amorphous In-Ga-Zn oxide (In:Ga:Zn = 1:1:2), O atom (bonded to 1 Ga and 2 Zn; to 1 In, 1 Ga and 2 Zn without the defect; 3.55 Å from the defect) at interstitial H (charge -1; as a hydroxyl; nearest metals Zn at 2.4 Å, Ga at 2.6 Å, Ga at 2.7 Å, Zn at 3.0 Å and Ga at 3.0 Å) by LAK on r2SCAN geometries (remark: such values missed their lab check; a learned potential made the glass; metals trap two of the electrons, and in HSE06 such forms are almost never as stable as charge +1) → C_Q(¹⁷O) 3.31 MHz
aqueous scission of the silicon–nitrogen bond in Si(NH2)3-NHSi(CH3)3 (a molecular model for SiCN) by HF in the presence of H3O⁺, 3 further explicit waters, etchant at 1 mol/L, its parts already together, a second alternative to the lowest path found, associative path by LC-ωPBE-D3(BJ)/SMD//B3LYP-D4 (remark: this method missed its lab check; ωB97M-V's Si-N barriers are far below those from measured etch rates) → maximum Gibbs energy rise from the reactants or any minimum to a later transition state at 25 °C 53.4 kJ mol⁻¹
clean W(110) surface, bis(ethylcyclopentadienyl)ruthenium adsorbed on a full inhibitor layer of aniline (bound by aniline → C6H6N* + ½ H2; 2.0 per nm²), less one molecule per cell,, 1.48 nm² cell by rev-vdW-DF2//r2SCAN+rVV10 (remark: not checked against measurements) → molecular E_ads, negative for exothermic adsorption -2.95 eV
Hf(OH)3-NHHf(OH)3 + HF/H3O⁺ reaction (aq, Hf–N cleavage, cluster model of oxidized Hf nitride surface), 3 further explicit waters, etchant at 1 mol/L, its parts already together, a path on which the metal first binds the new group by ωB97M-V/SMD//B3LYP-D4 (remark: this method missed its lab check; no saddle was found, so a constrained structure stands in for it; includes the metal's uptake of water; the metal may hold too few waters; forms with a further bridge, which can be much lower, were left out) → relative electronic energy of TS2 (Hf-N scission, separated reactants as zero) -264.1 kJ mol⁻¹
N2(ads) on CoSi2(110) with Co/Si termination by detailed balance with unit sticking on optB88-vdW//rev-vdW-DF2 (remark: the same calculation in rev-vdW-DF2 missed its lab check on binding energies) → log10 of the thermal desorption rate constant k_des in s⁻¹ at 200 °C 8.8, log10 of the thermal desorption rate constant k_des in s⁻¹ at 300 °C 9.9, log10 of the thermal desorption rate constant k_des in s⁻¹ at 400 °C 10.6
an isolated pair of neutral I and Pt atoms, lowest electronic state found, positive if the Pt end is positive by scalar-relativistic r2SCAN → dipole moment μ at an interatomic distance of 1.5 Å 0.66 D, dipole moment μ at an interatomic distance of 1.6 Å 0.80 D, dipole moment μ at an interatomic distance of 1.8 Å 0.82 D, dipole moment μ at an interatomic distance of 2 Å 0.79 D, dipole moment μ at an interatomic distance of 2.2 Å 0.92 D
hydroxylated monoclinic-phase ZrO2 (-111), bridging OH site density 4.5 per nm², reaction O-H* + O-HfCl3* → (O)2HfCl2* + HCl (later ligand exchange; following O-H* + HfCl4 → O-HfCl3* + HCl; the grafted Hf is bonded to two O and one OH of the surface), 1.33 nm² cell by rev-vdW-DF2//r2SCAN+rVV10 (remark: r2SCAN+rVV10 missed its lab check on barriers; the saddle may be that of another motion) → Ea 1.52 eV, reverse barrier height with respect to the products in their adsorbed state 0.10 eV, max(Ej − Ei) over all states i and later states j of the reaction path, including the desorbed state 2.00 eV
N on O's site in amorphous InGaZnO4, at an O site originally bonded to Ga at 1.84 Å, Ga at 1.88 Å, Zn at 2.03 Å by DD-PBE0 (remark: a learned potential made the glass; not checked against measurements, and a related check on crystals missed; one site in one model) → (1+/1-) transition level below the conduction band 1.30 eV, (1+/1-) transition level above the valence band 2.21 eV